Relaxed structures from a DFT study of these cases:
- solid Nb(hmds)(CH2tBu)2(C3H9NSi) (CH2tBu has SMILES CC(C)(C)[CH2-], C3H9NSi has SMILES C[Si](C)(C)[N-2]); molecular crystal, hypothetical packing copied from the Ta analogue
- gaseous Nb(hmds)(CH2tBu)2(C3H9NSi) (CH2tBu has SMILES CC(C)(C)[CH2-], C3H9NSi has SMILES C[Si](C)(C)[N-2]); hypothetical packing copied from the Ta analogue

They can include metastable forms, forms that only their symmetry keeps from distorting, and reference structures, such as a clean host or a free molecule. Many lattices were held, and may come from another functional.

The crystal (NbSi3C19H49N2), relaxed in rev-vdW-DF2 with the lattice free:
{"group": "P-1", "cell": {"a": 11.493, "b": 11.825, "c": 20.177, "alpha": 90.02, "beta": 90.01, "gamma": 94.05}, "sites": [["C", "2i", 0.003, 0.1793, 0.1045], ["C", "2i", 0.0385, 0.0084, 0.3234], ["C", "2i", 0.0387, 0.3494, 0.3451], ["C", "2i", 0.0397, 0.0639, 0.1284], ["C", "2i", 0.0415, 0.1545, 0.5439], ["C", "2i", 0.0633, 0.5477, 0.1856], ["C", "2i", 0.0683, 0.8359, 0.9596], ["C", "2i", 0.0701, 0.7658, 0.8419], ["C", "2i", 0.0795, 0.7489, 0.1471], ["C", "2i", 0.0826, 0.3578, 0.6358], ["C", "2i", 0.096, 0.6416, 0.478], ["C", "2i", 0.1135, 0.257, 0.0903], ["C", "2i", 0.1463, 0.6421, 0.1564], ["C", "2i", 0.1892, 0.6028, 0.0884], ["C", "2i", 0.2233, 0.1769, 0.782], ["C", "2i", 0.2337, 0.552, 0.764], ["C", "2i", 0.2411, 0.1409, 0.9317], ["C", "2i", 0.2463, 0.5006, 0.9126], ["C", "2i", 0.2486, 0.8312, 0.7027], ["C", "2i", 0.2511, 0.6689, 0.2027], ["C", "2i", 0.2543, 0.9995, 0.4128], ["C", "2i", 0.2591, 0.3591, 0.4318], ["C", "2i", 0.266, 0.948, 0.2641], ["C", "2i", 0.2769, 0.3229, 0.282], ["C", "2i", 0.3104, 0.8972, 0.5884], ["C", "2i", 0.3534, 0.8578, 0.6563], ["C", "2i", 0.3863, 0.2425, 0.5904], ["C", "2i", 0.4048, 0.8578, 0.9779], ["C", "2i", 0.4171, 0.1419, 0.1362], ["C", "2i", 0.4199, 0.7509, 0.6469], ["C", "2i", 0.4303, 0.7342, 0.3418], ["C", "2i", 0.4318, 0.665, 0.4596], ["C", "2i", 0.4366, 0.952, 0.6856], ["C", "2i", 0.4573, 0.3456, 0.0448], ["C", "2i", 0.46, 0.4359, 0.6281], ["C", "2i", 0.4614, 0.4913, 0.8229], ["C", "2i", 0.4615, 0.1507, 0.8451], ["C", "2i", 0.4967, 0.3203, 0.6045], ["H", "2i", 0.0023, 0.7314, 0.1152], ["H", "2i", 0.0042, 0.3634, 0.2951], ["H", "2i", 0.006, 0.967, 0.631], ["H", "2i", 0.0094, 0.474, 0.8489], ["H", "2i", 0.014, 0.6054, 0.6194], ["H", "2i", 0.0156, 0.8701, 0.9996], ["H", "2i", 0.021, 0.9082, 0.4795], ["H", "2i", 0.0236, 0.7666, 0.7932], ["H", "2i", 0.0249, 0.0422, 0.7074], ["H", "2i", 0.025, 0.6035, 0.5093], ["H", "2i", 0.0259, 0.2579, 0.3561], ["H", "2i", 0.0263, 0.5743, 0.233], ["H", "2i", 0.0371, 0.9925, 0.858], ["H", "2i", 0.0447, 0.4281, 0.662], ["H", "2i", 0.0496, 0.78, 0.1953], ["H", "2i", 0.0644, 0.0867, 0.2958], ["H", "2i", 0.0746, 0.6745, 0.8542], ["H", "2i", 0.0883, 0.0219, 0.0894], ["H", "2i", 0.0905, 0.3397, 0.0707], ["H", "2i", 0.0952, 0.195, 0.504], ["H", "2i", 0.0968, 0.074, 0.1723], ["H", "2i", 0.098, 0.7541, 0.9767], ["H", "2i", 0.1002, 0.1093, 0.5761], ["H", "2i", 0.1089, 0.4702, 0.1947], ["H", "2i", 0.1156, 0.5853, 0.0538], ["H", "2i", 0.1244, 0.3054, 0.6729], ["H", "2i", 0.1284, 0.1563, 0.7848], ["H", "2i", 0.1351, 0.8175, 0.1236], ["H", "2i", 0.1441, 0.5731, 0.4569], ["H", "2i", 0.146, 0.8944, 0.9519], ["H", "2i", 0.1482, 0.1118, 0.9357], ["H", "2i", 0.1516, 0.5949, 0.7646], ["H", "2i", 0.1516, 0.3943, 0.6025], ["H", "2i", 0.1561, 0.6935, 0.5102], ["H", "2i", 0.1651, 0.2728, 0.1359], ["H", "2i", 0.1693, 0.5464, 0.926], ["H", "2i", 0.1696, 0.2185, 0.0536], ["H", "2i", 0.1897, 0.9021, 0.7005], ["H", "2i", 0.1964, 0.755, 0.6841], ["H", "2i", 0.1994, 0.0027, 0.4574], ["H", "2i", 0.2072, 0.4609, 0.759], ["H", "2i", 0.2124, 0.3966, 0.4732], ["H", "2i", 0.2154, 0.4126, 0.9001], ["H", "2i", 0.2175, 0.922, 0.219], ["H", "2i", 0.2352, 0.5244, 0.0934], ["H", "2i", 0.2387, 0.2698, 0.7868], ["H", "2i", 0.2471, 0.3473, 0.2325], ["H", "2i", 0.2481, 0.2338, 0.9385], ["H", "2i", 0.2494, 0.8321, 0.5658], ["H", "2i", 0.2501, 0.6681, 0.0658], ["H", "2i", 0.2526, 0.2663, 0.4385], ["H", "2i", 0.2532, 0.1526, 0.7324], ["H", "2i", 0.2611, 0.23, 0.2868], ["H", "2i", 0.2646, 0.9757, 0.5935], ["H", "2i", 0.282, 0.5778, 0.7188], ["H", "2i", 0.285, 0.0875, 0.4002], ["H", "2i", 0.2876, 0.1032, 0.9732], ["H", "2i", 0.2923, 0.0391, 0.2591], ["H", "2i", 0.3014, 0.4975, 0.9572], ["H", "2i", 0.3032, 0.7451, 0.1842], ["H", "2i", 0.3101, 0.598, 0.2005], ["H", "2i", 0.3302, 0.2807, 0.5535], ["H", "2i", 0.3314, 0.9538, 0.426], ["H", "2i", 0.3346, 0.2271, 0.636], ["H", "2i", 0.345, 0.8056, 0.0101], ["H", "2i", 0.348, 0.1056, 0.1029], ["H", "2i", 0.3482, 0.9053, 0.2646], ["H", "2i", 0.3519, 0.3887, 0.4359], ["H", "2i", 0.3542, 0.6063, 0.4519], ["H", "2i", 0.3563, 0.9263, 0.957], ["H", "2i", 0.3642, 0.6823, 0.6234], ["H", "2i", 0.3717, 0.3432, 0.2849], ["H", "2i", 0.3755, 0.1941, 0.1736], ["H", "2i", 0.384, 0.9147, 0.5538], ["H", "2i", 0.3912, 0.0296, 0.6947], ["H", "2i", 0.3988, 0.3906, 0.0771], ["H", "2i", 0.4019, 0.747, 0.4764], ["H", "2i", 0.4027, 0.4262, 0.6719], ["H", "2i", 0.4033, 0.3053, 0.0049], ["H", "2i", 0.4093, 0.1597, 0.571], ["H", "2i", 0.4116, 0.4777, 0.5888], ["H", "2i", 0.4259, 0.8255, 0.3537], ["H", "2i", 0.4351, 0.4129, 0.7954], ["H", "2i", 0.4499, 0.7197, 0.6951], ["H", "2i", 0.4553, 0.0715, 0.1621], ["H", "2i", 0.4632, 0.5076, 0.3583], ["H", "2i", 0.4737, 0.9253, 0.733], ["H", "2i", 0.4743, 0.2422, 0.8561], ["H", "2i", 0.4754, 0.4583, 0.2083], ["H", "2i", 0.4759, 0.8959, 0.0091], ["H", "2i", 0.4767, 0.7327, 0.2931], ["H", "2i", 0.4805, 0.5914, 0.9787], ["H", "2i", 0.4844, 0.6313, 0.4998], ["H", "2i", 0.4858, 0.8944, 0.1194], ["H", "2i", 0.4907, 0.0264, 0.349], ["H", "2i", 0.4937, 0.5332, 0.1317], ["H", "2i", 0.4961, 0.1366, 0.795], ["H", "2i", 0.4972, 0.7683, 0.615], ["N", "2i", 0.1409, 0.7841, 0.3555], ["N", "2i", 0.2183, 0.5432, 0.3369], ["N", "2i", 0.2821, 0.9567, 0.8369], ["N", "2i", 0.3596, 0.7158, 0.8552], ["Nb", "2i", 0.2479, 0.8147, 0.8104], ["Nb", "2i", 0.2522, 0.6852, 0.3105], ["Si", "2i", 0.0322, 0.7296, 0.4115], ["Si", "2i", 0.1724, 0.9301, 0.3409], ["Si", "2i", 0.1979, 0.3978, 0.349], ["Si", "2i", 0.3024, 0.1022, 0.849], ["Si", "2i", 0.3277, 0.5698, 0.8406], ["Si", "2i", 0.4685, 0.7703, 0.9111]]}

A free molecule (19 C, 49 H, 2 N, 1 Nb and 3 Si atoms), relaxed in rev-vdW-DF2:
74
pbc="F F F"
H 0.153 2.699 -1.568
H -0.591 3.98 -0.58
H -0.776 4.008 -2.354
H -3.108 1.057 -2.569
H -1.334 0.955 -2.73
H -2.231 2.284 -3.516
H -3.286 4.124 -2.135
H -3.131 4.115 -0.358
H -4.163 2.908 -1.167
H 1.754 -1.973 3.997
H 1.716 -1.225 2.375
H 0.94 -2.807 2.647
H -1.161 -2.966 4.083
H -1.904 -1.49 4.752
H -0.356 -2.086 5.409
H -0.828 0.771 4.353
H 0.633 0.909 3.341
H 0.736 0.172 4.965
H 3.719 1.777 -1.014
H 4.048 3.314 -0.178
H 2.593 3.148 -1.188
H 3.066 0.833 3.121
H 4.358 1.856 2.446
H 3.989 0.283 1.701
H 0.895 4.074 1.279
H 2.389 4.222 2.238
H 1.038 3.229 2.839
H 2.788 -0.993 0.084
H 3.724 -1.836 -1.183
H 2.543 -2.734 -0.197
H 1.008 0.341 -3.696
H 2.746 0.182 -3.346
H 1.691 1.076 -2.223
H 2.511 -2.872 -3.567
H 0.857 -2.563 -4.126
H 1.162 -3.764 -2.842
H -3.039 -1.505 0.437
H -3.493 -0.833 -1.155
H -3.847 -2.523 -0.75
H -2.958 -2.909 -3.395
H -1.257 -3.156 -3.843
H -1.931 -1.507 -3.772
H -1.979 -4.761 -0.933
H -0.236 -4.504 -1.177
H -1 -4.004 0.347
H -2.935 1.1 0.021
H -1.836 2.256 0.805
H -1.977 -0.407 2.425
H -1.367 -1.966 1.85
N 1.017 0.952 0.613
N -0.174 -1.265 -1.153
C -0.732 3.347 -1.472
C -2.18 1.652 -2.614
C -3.219 3.472 -1.248
C 1.136 -1.818 3.097
C -0.945 -1.962 4.484
C 0.109 0.265 4.063
C -2.016 2.515 -1.353
C -0.182 -1.111 3.451
C 3.248 2.617 -0.48
C 3.539 1.165 2.184
C 1.59 3.526 1.934
C 2.738 -1.768 -0.693
C 1.744 0.202 -2.887
C 1.463 -2.781 -3.235
C -3.096 -1.722 -0.641
C -1.94 -2.497 -3.29
C -1.147 -4.064 -0.743
C -1.959 1.617 -0.1
C -1.035 -0.958 2.18
Si 2.315 2.033 1.046
Si 1.4 -1.393 -1.957
Si -1.517 -2.364 -1.461
Nb -0.492 0.055 0.322
